| Compound | Case | Method | Remark | Transition-state energy (relative to the separated reactants) [eV] | Activation barrier (from the adsorbed state) [eV] |
|---|---|---|---|---|---|
| hydroxylated m-HfO2(-111) (2.3 terminal OH/nm², 2.3 bridging OH/nm²) | reaction [C6H6N]* + HfCl4 → Cl* + [C6H6N]HfCl3 at a full inhibitor layer of aniline (bound by aniline + OH* → C6H6N* + H2O; 4.6 per nm²), 1.31 nm² cell | rev-vdW-DF2//r2SCAN+rVV10 | not checked against measurements; a higher saddle may lie on the way; an unconfirmed saddle | 2.66 | 2.96 |